DFT results

ZnLiP in F-43m by GGA-PBE -> cell parameter a 5.749 Å, crystallographic density D<sub>x</sub> 3.610 g/cm^3, average nearest-neighbor distance 2.490 Å, average nearest-neighbor distance around Zn (CN = 4) 2.490 Å; vs observed: a = 5.77 Å (C1 type)
Al<sub>3</sub>Co in Pm-3m, Ni substituting for Co, 11.1% Ni-doped by GGA-PBEsol -> cell parameter a 3.767 Å, average distance from the dopant site to its 12 nearest neighbors 2.680 Å, per-atom volume change ΔV/V<sub>0</sub> 0.326 %
InAg<sub>4</sub>Y in F-43m by DFT-LDA -> cell parameter a 7.662 Å
ordered InSe<sub>0.25</sub>S<sub>0.75</sub> in Pm by GGA-PBE -> cell parameter a 4.922 Å, lattice constant b 4.044 Å, unit-cell edge length c 10.78 Å, crystallographic density D<sub>x</sub> 4.909 g/cm^3, average nearest-neighbor distance 2.567 Å, average nearest-neighbor distance around Se (CN = 3) 2.681 Å
InNaK<sub>2</sub>P<sub>2</sub> in C2/c, Mg substituting for In, 1/4 substitution by GGA-PBE -> cell parameter a 9.368 Å, lattice constant b 15.16 Å, unit-cell edge length c 6.649 Å, average distance from the dopant site to its 4 nearest neighbors 2.664 Å, per-atom volume change ΔV/V<sub>0</sub> -1.022 %
umangite (Cu<sub>3</sub>Se<sub>2</sub>) by GGA-PBEsol -> cell parameter a 6.241 Å, unit-cell edge length c 4.329 Å, crystallographic density D<sub>x</sub> 6.866 g/cm^3, average nearest-neighbor distance 2.419 Å, minimum nearest-neighbour distance 2.398 Å; vs observed: a = 6.402, c = 4.279 Å (umangite), density 6.604 g/cm³ (umangite, X-ray density)
Ga<sub>2</sub>CdPdSr in Cmme by GGA-PBEsol -> cell parameter a 6.230 Å, lattice constant b 6.245 Å, unit-cell edge length c 10.88 Å
ReSnS<sub>4</sub>, ultrathin sheet by GGA-PBE -> cell parameter a 3.316 Å, lattice constant b 6.276 Å, average nearest-neighbor distance 2.435 Å, vertical distance between the top and bottom atoms 3.151 Å, average nearest-neighbor distance around Re (CN = 6) 2.403 Å
WSiC2 in P63mc, Nb substituting for W, 1 in 8 by GGA-PBE -> cell parameter a 3.121 Å, unit-cell edge length c 11.25 Å, average distance from the dopant site to its 4 nearest neighbors 2.131 Å, per-atom volume change ΔV/V<sub>0</sub> 0.746 %
baddeleyite TiO<sub>2</sub>, Hf substituting for Ti, 1/8 substitution by GGA-PBEsol -> cell parameter a 4.825 Å, lattice constant b 4.904 Å, unit-cell edge length c 5.048 Å, average distance from the dopant site to its 7 nearest neighbors 2.090 Å, per-atom volume change ΔV/V<sub>0</sub> 2.562 %
Cr<sub>3</sub>Si in Pm-3n, Ga substituting for Si, 12.5% Ga-doped by GGA-PBE -> cell parameter a 4.523 Å, average distance from the dopant site to its 12 nearest neighbors 2.556 Å, per-atom volume change ΔV/V<sub>0</sub> 0.665 %
Co<sub>2</sub>Ca<sub>2</sub>O<sub>5</sub> in Pbam, Zn substituting for Co, 1/8 substitution by GGA-PBEsol -> cell parameter a 5.286 Å, lattice constant b 10.12 Å, unit-cell edge length c 3.677 Å, average distance from the dopant site to its 5 nearest neighbors 1.966 Å, per-atom volume change ΔV/V<sub>0</sub> 1.338 %
ordered Hf<sub>0.5</sub>Ti<sub>0.5</sub>Si<sub>2</sub> in Amm2 by GGA-PBEsol -> cell parameter a 3.599 Å, lattice constant b 3.581 Å, unit-cell edge length c 13.89 Å, crystallographic density D<sub>x</sub> 6.282 g/cm^3, average nearest-neighbor distance 2.521 Å, minimum nearest-neighbour distance 2.401 Å
Ga<sub>2</sub>InScSe<sub>6</sub> in P-3m1, Cl substituting for Se (next to 3 Ga), 1/18 substitution by r²SCAN -> cell parameter a 3.981 Å, unit-cell edge length c 18.16 Å, average distance from the dopant site to its 3 nearest neighbors 2.520 Å, per-atom volume change ΔV/V<sub>0</sub> 0.207 %
HfRuP in P31m by r²SCAN -> cell parameter a 6.395 Å, unit-cell edge length c 3.771 Å
tetradymite-type Sb<sub>2</sub>SeTe<sub>2</sub> in R-3m, Bi substituting for Se, (0001) biaxial strain ε<sub>∥</sub> = -0.8% (ordered-cell indexing), 1 of 7 sublattice sites by PBE+D3(BJ) -> cell parameter a 4.153 Å, unit-cell edge length c 29.68 Å, average distance from the dopant site to its 6 nearest neighbors 3.072 Å, per-atom volume change ΔV/V<sub>0</sub> 0.456 %